DFT results

wurtzite AlN with Sc on 16.7% of the cation sites ((0001) film at 0% biaxial strain, one quasi-random Al40Sc8N48 cell, single domain) was studied in r²SCAN+rVV10 (remark: not checked against measurements), where its out-of-plane d33,f of a substrate-clamped film equals 6.97 pm/V.
Within binary-encounter-Bethe (BEB) theory on Hartree-Fock orbitals with an ωB97M-V threshold, gaseous Mo(NH3) (name: amminemolybdenum) (remark: not checked against measurements; Hartree-Fock's electronic state may differ from DFT's; a ground state's spin is unsure) is found to have a peak electron-impact total ionization cross section (TICS) of 10.4 Å² and an electron ionization (EI) cross-section peak energy of 58 eV.
Within detailed balance with unit sticking on optB88-vdW//rev-vdW-DF2, SiCl₄ on Rh(211) (remark: the same calculation in rev-vdW-DF2 missed its lab check on binding energies) is found to have a log10 of the desorption rate constant in s⁻¹ at 200 °C of 6.9, a log10 of the desorption rate constant in s⁻¹ at 300 °C of 8.4 and a log10 of the desorption rate constant in s⁻¹ at 400 °C of 9.4.
Within optB88-vdW//rev-vdW-DF2, the conversion of surface-bound MoF₅ and AlH₃ into surface-bound AlH₃F and MoF₄ on Mo(110) (remark: the same calculation in rev-vdW-DF2 missed its lab check; a reactant or product has no intact minimum; further bonds break past the saddle) is found to have an activation barrier with respect to the separately adsorbed reactants of 0.72 eV.
rutile TiO2 with 2 Al for Ti and 1 O vacancy in 8 formula units (lowest arrangement found, (001) film at +2% biaxial strain, space group Cm, the ideal rutile cell's axes a ≤ b, single domain at 0 K and fixed strain) was studied in LDA (remark: the same calculation in r2SCAN+rVV10 missed its lab check; undoped rutile TiO2 comes out much too soft), where its secant permittivity along the film normal between ±1 MV/cm equals 72.5, its out-of-plane polarization change ΔP_⊥ under a field of 1 MV/cm applied in the stiffer sense equals 6.06 μC cm⁻² and its capacitive energy density at 1 MV/cm (E ⊥ film plane, stiffer bias direction) equals 2.94 J/cm³.
Within HSE06-D3(BJ)//r²SCAN+rVV10, the reaction O-H* + HfCl4 → O-HfCl3* + HCl at a full inhibitor layer of butanethiol (bound by BuSH + OH* → C4H9S* + H2O; 3.3 per nm²), less one molecule per cell, on amorphous HfO₂ surface bearing 6.7 OH groups per nm² (A = 1.19 nm² per cell) (remark: not checked against measurements; one patch of a glass that a learned potential made) is found to have an energy change of reaction from isolated reactants to adsorbed products of -1.40 eV.
Within r²SCAN+rVV10//rev-vdW-DF2, SiBrCH₃* on Si-terminated HfSi(210) (cell axes b < c < a) (remark: the same calculation in rev-vdW-DF2 missed its lab check; some starts fell apart, so it may be short-lived) is found to have a formation energy relative to CH₄(g), SiH₄(g), HBr(g) and H₂(g) of -1.72 eV.
polar orthorhombic (Pca21) ZrO2 with Sc on 6.25% of the cation sites and compensating vacancies on 1.56% of the O sites ((001) film at -1% biaxial strain, one quasi-random Zr30Sc2O63 cell, single domain, axis 1 the long one and 3 along the polarization as counted from fluorite) was studied in LDA (remark: not checked against measurements), where its elastic constant C11 equals 413 GPa, its elastic constant C22 equals 392 GPa, its elastic constant C33 equals 398 GPa, its elastic constant C23 equals 144 GPa, its elastic constant C13 equals 141 GPa and its elastic constant C12 equals 187 GPa.
one Mo atom on unsupported monolayer h-BN with a di-vacancy defect (at its adsorption site) was studied in r²SCAN+rVV10 (remark: this method missed its lab check), where its perpendicular distance from the mid-plane of the sheet equals 1.02 Å.
W_Ga close to the interface of the a-SiO₂/a-InGaZnO₄ heterostructure, model no. 2 (4.0 Å from interface 1 on the amorphous InGaZnO₄ side) was studied in HSE06 (remark: one site in one model; shallow levels aren't counted; includes a wider rearrangement of the stack), where its stable charge q between the valence and conduction band edges of a-InGaZnO₄ equals 3 e.
The reaction Si-O + H2O → Si-OH + H-O of one molecule with one Si-O bond in phosphosilicate glass (P/Si molar ratio 0.125, simulated as Si₃₂P₄O₇₄) (one scissile bond of 1.62 Å selected for a low-lying transition state, with 4 O around the target Si and 2 Si around the leaving O, whose other bond is at 132° to it) was studied in PBE0-D3(BJ) on r²SCAN+rVV10 geometries (remark: the same calculation in r2SCAN+rVV10 missed its lab check on reaction energies; the glass is a bond-switching model), where its net reaction energy E_rxn (reference: molecule in vacuum and empty glass matrix, negative values favorable) equals -0.32 eV.
Hf₀.₅Zr₀.₅O₂ in the tetragonal P42/nmc phase with 9.38% germanium substitution on the cation sublattice (fully relaxed, single Zr₁₅Hf₁₄Ge₃O₆₄ SQS) was studied in r²SCAN+rVV10, where its Ge effective coordination number equals 4.0, its mean bond length around Ge equals 1.789 Å, its Hf effective coordination number equals 6.4, its mean bond length around Hf equals 2.125 Å, its Zr effective coordination number equals 6.4 and its mean bond length around Zr equals 2.137 Å.